Crystal  Symmetry  System  Theory  Ionization potential [eV]
triclinic C16H12CdN10S2(011) surface  P-1  H termination above CH, from the bulk band edges  r2SCAN+rVV10  5.84
orthorhombic BeHg2Te3(110) surface  Cmc2_1  HgBeTe termination above Te, from the bulk band edges  r2SCAN+rVV10  5.12
half-Heusler AlLiSi(100) surface  -  half a layer of LiAl termination above Si, from the bulk band edges  HSE06  3.68
MgCd3Te4  Amm2  (001) surface, ending in half a plane of MgCd over 2 Te, from the bulk band edges  r2SCAN+rVV10  5.94
tetragonal ordered ZnSn0.5Si0.5As2(101) surface  I-4  half a layer of Zn termination above As, from the bulk band edges  HSE06  5.22
ZrSeS2  P21/m  (001) surface, ending in 2 S over Zr, from the bulk band edges  HSE06  5.79
monoclinic ordered GeSe1.5S0.5(40-1) surface  Cm  Se termination above Se, from the bulk band edges  HSE06  6.38
monoclinic Hf2BaO5(010) surface  C2/m  Hf2BaO5 termination above Hf2BaO5, from the bulk band edges  HSE06  5.80
monoclinic BaGeS3(100) surface  P2_1/c  S termination above Ba, from the bulk band edges  r2SCAN+rVV10  5.65
monoclinic BiLuO3(11-1) surface  C2/c  O termination above BiO, from the bulk band edges  r2SCAN  7.04
monoclinic Bi2Se3O10(310) surface  C2/c  Bi termination above BiO3, from the bulk band edges  r2SCAN  6.76
rhombohedral Al8Sr14Ge3(0001) surface  R-3  half a layer of Sr termination above Al, from the bulk band edges  r2SCAN  2.66
SbAs3Se6  P21/m  (10-2) surface, ending in Se over Sb, from the bulk band edges  HSE06  5.27
rhombohedral tin(IV) selenide (SnSe2)  R-3m  (0001) surface, Se termination above Sn, from the bulk band edges  r2SCAN+rVV10  6.25
rhombohedral GaCdSbSe(11-20) surface  R3m  GaCdSbSe termination above GaCdSbSe, from the bulk band edges  r2SCAN+rVV10  4.99
orthorhombic Y7LaO12(011) surface  I2_12_12_1  O termination above YO, from the bulk band edges  HSE06  5.54